Simulation summary

At the PBEsol+SOC level, CaFe3ZnAl in P2/m shows a net magnetic moment μ of 1.02 Bohr magnetons per atom.
At the r2SCAN level, LaO2 in I4/mmm shows an ab-plane ρ × λ of 149.8 10⁻¹⁶ Ω m² and a bulk resistivity × MFP, c direction of 4.106 10⁻¹⁶ Ω m².
According to HSEsol, Cu2CdGeSe3Te in Cm has a computed smallest direct gap of 0.819 eV.
At the PET-OMAD-S (machine-learned potential) level, Al4SnSb2Te in I-42m shows a shear modulus (VRH average) of 25.94 GPa, a VRH Young's modulus of 65.59 GPa, a c11 of 70.01 GPa, a c12 of 35.51 GPa, a c13 of 34.21 GPa and a c33 of 69.35 GPa.
At the SG4 level, C7Si9 in R3m shows a N(E) within ~0.4 eV of EF of 0.229 states/eV per atom.
According to PBEsol, Co6SiGe2 in P-62m has a bulk modulus of 205 GPa.
When MgTiO3 (R-3) is measured, a = 5.056, c = 13.902 Å (geikielite, powder, 298 K, average of database entries) and the density is 4 g/cm³ (hexagonal, approximate). At the r2SCAN level, geikielite (MgTiO3) in R-3 shows a unit-cell parameter a of 5.055 angstrom, a c lattice constant of 13.87 angstrom, a ρ of 3.903 g/cm^3 and an average nearest-neighbour interatomic distance of 1.906 angstrom.
According to r2SCAN, SrPtZnSi2 in F222 has a unit-cell parameter a of 5.957 angstrom, a unit-cell edge length b of 5.983 angstrom, a c lattice constant of 10.29 angstrom, a ρ of 7.325 g/cm^3, an average nearest-neighbour interatomic distance of 2.627 angstrom and an average bond length from Pt to its 4 closest atoms of 2.502 angstrom.